- CaAl2Sb2O7 (space group R-3), temperature: 300: r²SCAN largest principal value of the r2SCAN BTE lattice thermal conductivity tensor at room temperature 7.02 W/(m K), Tr(κL)/3 of the isotopically pure material at room temperature (BTE, r2SCAN functional) 6.11 W/(m K), proportion of heat-carrying phonon scattering due to four-phonon interactions in an r2SCAN BTE calculation at room temperature 6.7 %, phonon mean free path at which the normalized cumulative κL reaches 0.5 (BTE with r2SCAN, T = 300 K) 68.5 nm, lattice contribution to the thermal conductivity along a at room temperature (Boltzmann transport, r2SCAN functional) 7.02 W/(m K), BTE-calculated b-direction phonon thermal conductivity κph at room temperature in r2SCAN 7.02 W/(m K)
- K2TeSe3 (space group P21/c), (100) surface: r²SCAN+rVV10 surface energy γ 0.17 J/m²
- LiGdTe2(10-17) surface (space group R-3m): r²SCAN surface energy γ 0.32 J/m²
- β-Mn-type Mo3Al2C: r²SCAN G 91 GPa, elastic modulus 241 GPa
- Ba3P14 (space group P2_1/c): strained cells' levels (r²SCAN, without spin-orbit coupling) deformation potential constant for holes 0.4 eV
- Tl6ZnCl8 (space group Fm-3m): HSE calculated min. direct gap 3.58 eV, calculated band gap with SOC 3.37 eV, density 5.02 g/cm³, decomposition energy (negative if stable) 41 meV atom⁻¹
- LiMgPO4 (space group Pnma): HSE calculated min. direct gap 7.67 eV
- CuSb (space group P63/mmc), (0001) surface: r²SCAN+rVV10 surface energy γ 0.74 J/m²
- ScInTe3 (space group Cmc21), start: r²SCAN, carriers: holes: G₀W₀@r²SCAN, with spin-orbit coupling where it matters, averaged at 300 K, over all directions average effective mass of holes in one-shot GW 0.43 m_0
- Ba7Ir6O19 (space group C2/m): time-dependent LDA main EELS peak energy (TDDFT) 28.1 eV
- Cu2ZnSiTeSe3 (space group P1): HSE06 with spin-orbit coupling overall single-axis fraction of the VBM spin texture (HSE06) 94 %, HSE06 spin splitting at the conduction band minimum 0.000 meV, coefficient of the k-linear term in the conduction-band-edge spin splitting calculated with HSE06 0.20 eV Å, proportion of Rashba-type spin texture at the CB edge calculated with HSE06 97 %, single-axis share of the spin texture at the conduction band minimum in HSE06 56 %, overall weight of one spin axis in the CB-edge spin texture with the HSE06 hybrid functional 56 %
- CaRh3C(111) surface (space group Pm-3m): r²SCAN WF 4.03 eV
- ScTaN2(0001) surface (space group P6_3/mmc): r²SCAN WF 3.47 eV
- scheelite-type AgTcO4 (space group I4_1/a): r²SCAN+rVV10 G 17 GPa, elastic modulus 47 GPa
- YAu3Ga2 (space group C2/m): r²SCAN bulk modulus K 107 GPa
- Ga2GeO5 (space group P-1): r²SCAN atomic volume 10.6 Å³ per atom